Formula & Space group & System & Functional & Remark & Result \\
\hline
Mo3Ru & P2/m & - & DFT (PBEsol) & - & density of states N(E) averaged over approximately E$_F$ ± 0.2 eV 0.975 states/eV per atom; ⟨v$_F$⟩ 4.306 10⁵ m/s \\
NbWTiC3 & P3m1 & - & BEEF-vdW & - & density of states N(E) averaged over approximately E$_F$ ± 0.2 eV 0.505 states/eV per atom \\
GaCu$_5$ & Cmmm, No. 65 & -1% equibiaxial strain in (001) & r2SCAN+D3(BJ)-ATM & - & density of states N(E) averaged over approximately E$_F$ ± 0.2 eV 0.296 states/eV per atom; strain energy per atom 1.316 meV atom⁻¹; average in-plane stress (tensile positive) -1.474 GPa \\
ScPtCu2 & P4/mmm & at 10 GPa & r2SCAN meta-GGA & - & density of states N(E) averaged over approximately E$_F$ ± 0.2 eV 0.583 states/eV per atom; ⟨v$_F$⟩ 4.377 10⁵ m/s \\
PbSi2CGe2 & P3m1 & +1% biaxial strain in the (11-20) plane & DFT (PBEsol) & - & density of states N(E) averaged over approximately E$_F$ ± 0.2 eV 0.066 states/eV per atom; strain energy per atom 2.208 meV atom⁻¹; average in-plane stress (tensile positive) 1.721 GPa \\
NbTaCN & R3m, No. 160 & - & r2SCAN meta-GGA & - & density of states N(E) averaged over approximately E$_F$ ± 0.2 eV 0.266 states/eV per atom; ⟨v$_F$⟩ 8.171 10⁵ m/s; Drude ħω_p (rms average over x, y and z) 6.972 eV; ab-plane unscreened plasma frequency 7.983 eV; intraband plasma frequency ω$_p$ (E ∥ c) 4.288 eV; (ρλ)_avg over directions 8.871 10⁻¹⁶ Ω m² \\
MgCa$_3$ & Pm$\bar{3}$m, No. 221 & - & HISS & - & density of states N(E) averaged over approximately E$_F$ ± 0.2 eV 0.799 states/eV per atom; ⟨v$_F$⟩ 5.111 10⁵ m/s \\
CsCl-type FeSi & - & +3% (001) biaxial strain, out-of-plane dimension fixed & HSE06 hybrid DFT & doubtful & density of states N(E) averaged over approximately E$_F$ ± 0.2 eV 0.054 states/eV per atom \\
TiAg2 & Cmcm & on the lattice of TiCu2 & DFT-LDA & - & density of states N(E) averaged over approximately E$_F$ ± 0.2 eV 0.510 states/eV per atom \\
CuPtLa$_2$C & P4/mmm, No. 123 & - & optB88-vdW & - & density of states N(E) averaged over approximately E$_F$ ± 0.2 eV 0.789 states/eV per atom \\
SrZn4Si3 & P4/mmm & on the lattice of CaZn4Si3 & r2SCAN+SOC & - & density of states N(E) averaged over approximately E$_F$ ± 0.2 eV 0.185 states/eV per atom \\
AlIn$_2$Lu & P4/mmm, No. 123 & - & optB88-vdW & - & density of states N(E) averaged over approximately E$_F$ ± 0.2 eV 0.432 states/eV per atom \\
Y3IrZn2Al3 & P-62m & - & DFT-LDA & - & density of states N(E) averaged over approximately E$_F$ ± 0.2 eV 0.927 states/eV per atom \\
LaMg$_2$Ca & Fm$\bar{3}$m, No. 225 & - & r2SCAN meta-GGA & - & density of states N(E) averaged over approximately E$_F$ ± 0.2 eV 0.861 states/eV per atom; ⟨v$_F$⟩ 3.847 10⁵ m/s; Drude ħω_p (rms average over x, y and z) 3.736 eV; (ρλ)_avg over directions 13.93 10⁻¹⁶ Ω m² \\
In$_3$SbSe$_2$ & I4/mmm, No. 139 & +0.8% uniaxial strain parallel to [110] & r2SCAN-L & - & density of states N(E) averaged over approximately E$_F$ ± 0.2 eV 0.319 states/eV per atom; strain energy per atom 0.236 meV atom⁻¹; uniaxial stress (tension positive) 0.523 GPa \\
ZnInYLa & F$\bar{4}$3m, No. 216 & - & DFT (PBEsol) & - & density of states N(E) averaged over approximately E$_F$ ± 0.2 eV 0.907 states/eV per atom; ⟨v$_F$⟩ 2.538 10⁵ m/s \\
Ni$_2$Ir$_2$GeSi & P4mm, No. 99 & - & DFT (PBEsol) & - & density of states N(E) averaged over approximately E$_F$ ± 0.2 eV 0.853 states/eV per atom; Hill-averaged shear modulus G$_H$ 59.70 GPa; aggregate Young's modulus Y (VRH) 165.8 GPa; elastic stiffness coefficient c$_{11}$ 298.3 GPa; elastic stiffness coefficient c$_{12}$ 220.6 GPa; elastic stiffness coefficient c$_{13}$ 204.7 GPa \\
Pt$_4$Nb & I4/m, No. 87 & - & WC & - & density of states N(E) averaged over approximately E$_F$ ± 0.2 eV 1.034 states/eV per atom \\
Zn$_2$AuZr & Fm$\bar{3}$m, No. 225 & in the unit cell of TiAuZn$_2$ & DFT (PBEsol) & - & density of states N(E) averaged over approximately E$_F$ ± 0.2 eV 0.473 states/eV per atom; ⟨v$_F$⟩ 4.579 10⁵ m/s; Drude ħω_p (rms average over x, y and z) 4.670 eV; (ρλ)_avg over directions 12.08 10⁻¹⁶ Ω m² \\
Ca2Ag3Ga & Cm & - & BEEF-vdW & - & density of states N(E) averaged over approximately E$_F$ ± 0.2 eV 0.584 states/eV per atom \\
InNdOSe$_2$ & P4/nmm, No. 129 & at 1.5 GPa & DFT (PBEsol) & - & density of states N(E) averaged over approximately E$_F$ ± 0.2 eV 1.284 states/eV per atom; spin polarisation of the electronic states near the Fermi level 91.44 %; largest on-site spin moment 2.817 μ_B \\
BaMgAg2Si & I-4m2 & on the lattice of BaMgAg2Al & AM05 & - & density of states N(E) averaged over approximately E$_F$ ± 0.2 eV 0.459 states/eV per atom \\
MnTa & Pm$\bar{3}$m, No. 221 & - & r2SCAN+SOC & - & density of states N(E) averaged over approximately E$_F$ ± 0.2 eV 0.225 states/eV per atom \\
RuMgGe$_2$O$_6$ & C2/m, No. 12 & in the unit cell of MgRuPb$_2$O$_6$ & DFT-LDA & - & density of states N(E) averaged over approximately E$_F$ ± 0.2 eV 0.483 states/eV per atom; largest on-site spin moment 0.001 μ_B \\